monoclinic HfO2, substitutional vanadium impurity at the hafnium site, charge 0, spin 1/2, about C1 symmetry, nucleus: Hf with 7 O at 2.04 to 2.24 Å, 3.39 Å from the atom with the most spin by DD-PBE0 on HSE06 geometries (remark: hardly checked against measurements for such a metal; the isotropic part lacks core polarization) → Hf-177 isotropic HFCC 12.0 MHz, ¹⁷⁷Hf dipolar HFC A_dip (A∥ = A_iso + 2A_dip) 0.56 MHz